Calculated properties

Q: What does transition-state theory on ωB97M-V//r2SCAN+rVV10 with a CCSD(T) cluster correction give for the reaction O-H* + SbI3 → O-SbI2* + HI (first ligand exchange) on low-cristobalite SiO2(101) with 4.9 single silanol groups per square nanometre (slab model with a 1.63 nm² lateral cell) (remark: r2SCAN+rVV10 missed its lab check on barriers; a higher saddle may lie on the way)?
A: The log10 k (s⁻¹) for barrier crossing from the adsorbed state, 300 °C is 2.5 and the log10 k (s⁻¹) for barrier crossing from the adsorbed state, 400 °C is 3.9.